Calculations on tetragonal CHf2In2Ti4 (I4/mmm) with PET-OMAD-S (machine-learned potential) (remark: doubtful: it relaxed to a cell whose proportions differ from the given one's by over 8%) yield a Voigt–Reuss–Hill shear modulus of 51.65 GPa, an isotropic Young's modulus in the Voigt–Reuss–Hill (VRH) scheme of 135.4 GPa, a C11 of 209.2 GPa, a C12 of 56.14 GPa, a C13 of 94.46 GPa and a C33 of 167.3 GPa.

With PET-OMat-S (machine-learned potential), we obtain for monoclinic CdCu2Ga2Hg3Se8 (C2) a Voigt–Reuss–Hill shear modulus of 19.71 GPa, an isotropic Young's modulus in the Voigt–Reuss–Hill (VRH) scheme of 52.28 GPa, a highest Γ-point phonon frequency of the simulation cell of 217.4 1/cm, an E_mix (ref. CuHg2GaSe4 and CuCd2GaSe4, both I-42m) of 0.583 meV atom⁻¹, a Hill-averaged Poisson ratio of 0.326 and a polycrystalline P-wave velocity of 3.467 km s⁻¹.

With r2SCAN meta-GGA, we obtain for triclinic AuCs2CuSSe (P1) a Voigt–Reuss–Hill shear modulus of 6.04 GPa, an isotropic Young's modulus in the Voigt–Reuss–Hill (VRH) scheme of 16.12 GPa, a Hill-averaged Poisson ratio of 0.334, a polycrystalline P-wave velocity of 2.255 km s⁻¹, a v_t (polycrystal) of 1.125 km s⁻¹ and a Debye temperature Θ_D from the average sound velocity of 112.8 K.

Calculations on trigonal As6Cd6RaSr2 (P-31m) with PET-MAD-S 1.6 (machine-learned potential) yield a Voigt–Reuss–Hill shear modulus of 25.40 GPa, an isotropic Young's modulus in the Voigt–Reuss–Hill (VRH) scheme of 64.65 GPa, a highest Γ-point phonon frequency of the simulation cell of 185.6 1/cm, an E_mix (ref. RaCd2As2 and SrCd2As2, both P-3m1) of 12.37 meV atom⁻¹, a Hill-averaged Poisson ratio of 0.273 and a polycrystalline P-wave velocity of 3.608 km s⁻¹.

Calculations on triclinic Mg4SSe4Zn (P1) with PET-MAD-S 1.6 (machine-learned potential) yield a Voigt–Reuss–Hill shear modulus of 20.12 GPa, an isotropic Young's modulus in the Voigt–Reuss–Hill (VRH) scheme of 53.49 GPa, a highest Γ-point phonon frequency of the simulation cell of 329.9 1/cm, an E_mix (ref. Zn5SSe4 and Mg5SSe4, both I-4) of 7.846 meV atom⁻¹, a Hill-averaged Poisson ratio of 0.329 and a polycrystalline P-wave velocity of 4.814 km s⁻¹.

Calculations on orthorhombic B2CW2 (Imm2) with PET-MAD-S 1.6 (machine-learned potential) yield a Voigt–Reuss–Hill shear modulus of 112.3 GPa, an isotropic Young's modulus in the Voigt–Reuss–Hill (VRH) scheme of 300.7 GPa, a highest Γ-point phonon frequency of the simulation cell of 790.8 1/cm, a Hill-averaged Poisson ratio of 0.339, a polycrystalline P-wave velocity of 5.741 km s⁻¹ and a v_t (polycrystal) of 2.834 km s⁻¹.

With MACE-MPA-0 (machine-learned potential), we obtain for triclinic Co3O12Te4Zn (P-1) (remark: not the ground state) a Voigt–Reuss–Hill shear modulus of 39.23 GPa, an isotropic Young's modulus in the Voigt–Reuss–Hill (VRH) scheme of 103.3 GPa, a highest Γ-point phonon frequency of the simulation cell of 643.8 1/cm, an E_mix (ref. CoTeO3 and ZnTeO3, both Pnma) of 2.960 meV atom⁻¹, a Hill-averaged Poisson ratio of 0.316 and a polycrystalline P-wave velocity of 4.859 km s⁻¹.

With PET-MAD-S 1.6 (machine-learned potential), we obtain for Hf8C4N (R-3m) a Voigt–Reuss–Hill shear modulus of 119.3 GPa, an isotropic Young's modulus in the Voigt–Reuss–Hill (VRH) scheme of 281.8 GPa, a C11 of 332.5 GPa, a C12 of 66.08 GPa, a C13 of 54.77 GPa and a C33 of 309.6 GPa.

With DFT (PBEsol), we obtain for double perovskite AlCa2O6Ta a Voigt–Reuss–Hill shear modulus of 107.7 GPa, an isotropic Young's modulus in the Voigt–Reuss–Hill (VRH) scheme of 270.7 GPa, a Hill-averaged Poisson ratio of 0.256, a polycrystalline P-wave velocity of 7.529 km s⁻¹ and a v_t (polycrystal) of 4.310 km s⁻¹.

With MACE-MPA-0 (machine-learned potential), we obtain for monoclinic Ba2CaO6Sr3 (C2) a Voigt–Reuss–Hill shear modulus of 46.82 GPa, an isotropic Young's modulus in the Voigt–Reuss–Hill (VRH) scheme of 116.8 GPa, a highest Γ-point phonon frequency of the simulation cell of 402.8 1/cm, an E_mix (ref. Sr5CaO6 and Ba5CaO6, both C2/m) of 19.70 meV atom⁻¹, a Hill-averaged Poisson ratio of 0.248 and a polycrystalline P-wave velocity of 5.252 km s⁻¹.

With PET-OMat-S (machine-learned potential), we obtain for MgHfN2 (R-3m) a Voigt–Reuss–Hill shear modulus of 127.9 GPa, an isotropic Young's modulus in the Voigt–Reuss–Hill (VRH) scheme of 310.0 GPa, a Hill-averaged Poisson ratio of 0.211, a polycrystalline P-wave velocity of 6.435 km s⁻¹, a v_t (polycrystal) of 3.893 km s⁻¹ and a Debye temperature Θ_D from the average sound velocity of 570.0 K.

Calculations on rhombohedral Cl6NbRb (R-3m) with DFT (PBEsol) yield a Voigt–Reuss–Hill shear modulus of 3.63 GPa, an isotropic Young's modulus in the Voigt–Reuss–Hill (VRH) scheme of 9.64 GPa, a C11 of 10.72 GPa and a C12 of 7.28 GPa.

With MACE-MPA-0 (machine-learned potential), we obtain for Fe5GaAl4 (P4/mmm) a Voigt–Reuss–Hill shear modulus of 79.20 GPa, an isotropic Young's modulus in the Voigt–Reuss–Hill (VRH) scheme of 198.0 GPa, a C11 of 181.0 GPa, a C12 of 110.6 GPa, a C13 of 106.7 GPa and a C33 of 178.6 GPa.

Calculations on Cs2NiCl5 (I4mm) with DFT (PBEsol) yield a Voigt–Reuss–Hill shear modulus of 6.06 GPa, an isotropic Young's modulus in the Voigt–Reuss–Hill (VRH) scheme of 15.54 GPa, a C11 of 17.99 GPa, a C12 of 7.05 GPa, a C13 of 9.59 GPa and a C33 of 19.31 GPa.

Calculations on orthorhombic Al6InN7 (Imm2) with SevenNet-0 (machine-learned potential) yield a Voigt–Reuss–Hill shear modulus of 94.78 GPa, an isotropic Young's modulus in the Voigt–Reuss–Hill (VRH) scheme of 243.9 GPa, a Hill-averaged Poisson ratio of 0.286 and an empirically predicted hardness H_V of 14.31 GPa.

Calculations on K2Li2ThS4 (C2/m) with PET-MAD-S 1.6 (machine-learned potential) yield a Voigt–Reuss–Hill shear modulus of 15.76 GPa, an isotropic Young's modulus in the Voigt–Reuss–Hill (VRH) scheme of 40.92 GPa, a Hill-averaged Poisson ratio of 0.299, a polycrystalline P-wave velocity of 4.008 km s⁻¹, a v_t (polycrystal) of 2.148 km s⁻¹ and a Debye temperature Θ_D from the average sound velocity of 246.1 K.

With Stillinger-Weber (force field), we obtain for monoclinic CdHg3S10Zn6 (Pm) a Voigt–Reuss–Hill shear modulus of 29.77 GPa, an isotropic Young's modulus in the Voigt–Reuss–Hill (VRH) scheme of 80.02 GPa, a highest Γ-point phonon frequency of the simulation cell of 454.0 1/cm, an E_mix (ref. Hg2Zn3S5 and Cd2Zn3S5, both R3m) of 0.084 meV atom⁻¹, a Hill-averaged Poisson ratio of 0.344 and a polycrystalline P-wave velocity of 4.798 km s⁻¹.

With DFT (PBEsol), we obtain for Li2MgCoF6 (R3) a Voigt–Reuss–Hill shear modulus of 37.93 GPa, an isotropic Young's modulus in the Voigt–Reuss–Hill (VRH) scheme of 97.88 GPa, a C11 of 129.5 GPa, a C12 of 54.20 GPa, a C13 of 52.11 GPa and a C33 of 124.6 GPa.

Calculations on Y3ScGeBiTe2 (Pm) with PET-MAD-S 1.6 (machine-learned potential) yield a Voigt–Reuss–Hill shear modulus of 36.10 GPa, an isotropic Young's modulus in the Voigt–Reuss–Hill (VRH) scheme of 88.90 GPa, a highest Γ-point phonon frequency of the simulation cell of 211.5 1/cm, an E_mix (ref. Sc4GeBiTe2 and Y4GeBiTe2, both P2/m) of 14.68 meV atom⁻¹, a Hill-averaged Poisson ratio of 0.231 and a polycrystalline P-wave velocity of 4.070 km s⁻¹.

With MACE-MPA-0 (machine-learned potential), we obtain for tetragonal CoCuNi (P4mm) a Voigt–Reuss–Hill shear modulus of 82.02 GPa, an isotropic Young's modulus in the Voigt–Reuss–Hill (VRH) scheme of 214.0 GPa, a C11 of 311.5 GPa, a C12 of 81.12 GPa, a C13 of 147.0 GPa and a C33 of 272.9 GPa.

With DFT (PBEsol), we obtain for orthorhombic AgF5MgZn (Cmc2_1) a Voigt–Reuss–Hill shear modulus of 22.34 GPa, an isotropic Young's modulus in the Voigt–Reuss–Hill (VRH) scheme of 60.87 GPa, a highest Γ-point phonon frequency of the simulation cell of 492.7 1/cm, an E_mix (ref. Mg2AgF5 and Zn2AgF5, both Cmcm) of 0.142 meV atom⁻¹, a Hill-averaged Poisson ratio of 0.362 and a polycrystalline P-wave velocity of 4.653 km s⁻¹.

Calculations on rhombohedral CuLaRhZn (R3m) with MACE-MPA-0 (machine-learned potential) yield a Voigt–Reuss–Hill shear modulus of 22.65 GPa, an isotropic Young's modulus in the Voigt–Reuss–Hill (VRH) scheme of 61.03 GPa, a C11 of 99.02 GPa, a C12 of 43.72 GPa, a C13 of 51.60 GPa and a C33 of 111.2 GPa.